Simulation summary

Formula, Symmetry, Case, Theory, Remark, Theoretical band gap [eV]
BaHBrCl, Pm, -, DFT-PBEsol, -, 5.03
Li2H6PtO6, P-3, -, HSE06+D3, -, 4.60
ScK3F6, "C2/m, no. 12", -, DFT-PBEsol, -, 6.67
(11-20) Zn2HgMgS4 surface, "R3m, no. 160", slab thickness = 7.8 Å, DFT-HSE06, -, 2.90
CuAuLu2, "Pmc2_1, no. 26", -, vdW-DF-C09, -, 0.00
(1 0 0) Pt4Fe surface, "I4/m, no. 87", slab thickness = 12.2 Å, HSE12s, -, 0.00
Mg2Cd3Hg3Se2Te6, P1, -, PBEsol+D3(BJ), -, 0.34
InAgMgSe2S, "Cm, no. 8", -, DFT (LDA), doubtful: the gap is so narrow that the bands may be crossed or inverted, 0.03
Mg6InBi5, P-1, -, BEEF-vdW, -, 0.00
Cu4Si2TeSe5, "P1, no. 1", -, DFT-HSE06, -, 1.29
Al5As2Sb3, "Cm, no. 8", -, evGW0@r²SCAN, -, 1.62
Al3Ru4Mo, "I4/mmm, no. 139", -, DFT-HSE06, -, 0.00
(1 0 0) NiCo3Mn4 surface, "I4/mmm, no. 139", slab thickness = 8.0 Å, HSE12, -, 0.00
(10-10) PtY3Mg3Si2 surface, "P-62m, no. 189", slab thickness = 6.2 Å, DFT-HSE06, -, 0.00
(11-20) BiHgAs surface, "R3m, no. 160", slab thickness = 10.0 Å, DFT-HSE06, -, 0.76
NbTa2Se6H3, "Cm, no. 8", -, evGW0@PBEsol, -, 2.36